First-principles data

At the TASK on r2SCAN geometries level, Zn-substituted AlSb (F-43m, 1.56% Zn occupancy on the Al site, 2.7×10²⁰ cm⁻³) (ordered neutral dopants, r2SCAN+rVV10 lattice parameters of the pristine host, spin-orbit coupling neglected) (remark: not checked against measurements) shows an εv − εF for the undoped host with a jellium background at matched hole concentration of 0.115 eV.

According to TASK on r2SCAN geometries, Ge (Fd-3m) doped with 1.56 at.% substitutional Zn (6.8×10²⁰ cm⁻³) (neutral dopants in a periodic supercell, undoped r2SCAN lattice parameters, without SOC, CBM taken at L) (remark: not checked against measurements; the Fermi level is uncertain) has a height of the valence-band maximum (VBM) above the Fermi energy of 0.496 eV and a conduction band minimum relative to the Fermi level of 1.160 eV.

According to TASK on r2SCAN geometries, CdTe (F-43m) with Li on 1.56% of the Cd sites (2.3×10²⁰ cm⁻³) (periodic array of neutral dopants, at the undoped r2SCAN+rVV10 lattice, no spin-orbit coupling) (remark: not checked against measurements) has a height of the valence-band maximum (VBM) above the Fermi energy of 0.079 eV and a conduction band minimum relative to the Fermi level of 2.086 eV.

At the HSE06 on r2SCAN+rVV10 geometries level, P_Se-substituted γ-InSe (R3m) at an P fraction of 6.25% on the Se site, 1.1×10²¹ cm⁻³ (bulk layered host, neutral dopants in periodic supercell geometry at the site neighboring 3 In (bottom half of the layer in z), lattice held at undoped r2SCAN+rVV10 values, site sym. 3m, w/o SOC) (remark: not checked against measurements; another form is close in energy, and other methods may prefer it) shows a distance of the Fermi level below the top of the valence band when as many holes are added to the undoped host's rigid bands of 0.481 eV and a Fermi-level DOS of the undoped crystal in the rigid-band approximation (RBA) at the same hole density p of 3.9e+21 per eV per cm³.

According to r2SCAN on r2SCAN+rVV10 geometries, γ-InSe (R3m) with Zn on 6.25% of the In sites (1.1×10²¹ cm⁻³) (bulk layered crystal, periodic array of neutral dopants, site beside 3 Se and 1 In (in its layer's lower half, along z), at the undoped r2SCAN+rVV10 lattice, site symmetry 3m, no spin-orbit coupling) (remark: not checked against measurements; another form is close in energy, and other methods may prefer it) has an εv − εF for the undoped host with a jellium background at matched hole concentration of 0.462 eV.

According to LAK on r2SCAN+rVV10 geometries, 2H-stacked MoS2 (P63/mmc) in which vanadium substitutes for 3.12% of the molybdenum atoms (impurity density 5.8×10²⁰ cm⁻³) (neutral dopants periodically arranged in the layered bulk, cell fixed to the undoped r2SCAN+rVV10 one, spin-orbit interaction omitted) (remark: not checked against measurements) has a distance of the Fermi level below the top of the valence band when as many holes are added to the undoped host's rigid bands of 0.324 eV and a Fermi-level DOS of the undoped crystal in the rigid-band approximation (RBA) at the same hole density p of 2.9e+21 per eV per cm³.

According to LAK on r2SCAN geometries, ZnTe (F-43m) with a substitutional nitrogen concentration of 1.1×10²¹ cm⁻³ (6.25% of the tellurium sublattice) (ordered neutral dopants, r2SCAN+rVV10 lattice parameters of the pristine host, spin-orbit coupling neglected) (remark: not checked against measurements) has an εv − εF for the undoped host with a jellium background at matched hole concentration of 0.251 eV.

At the HSE06 on r2SCAN geometries level, Si (Fd-3m) doped with 0.781 at.% substitutional In (3.9×10²⁰ cm⁻³) (periodically repeated neutral dopants, lattice constants fixed at the undoped r2SCAN values, no SOC) (remark: not checked against measurements) shows a distance of the Fermi level below the top of the valence band when as many holes are added to the undoped host's rigid bands of 0.162 eV and a Fermi-level DOS of the undoped crystal in the rigid-band approximation (RBA) at the same hole density p of 3.7e+21 per eV per cm³.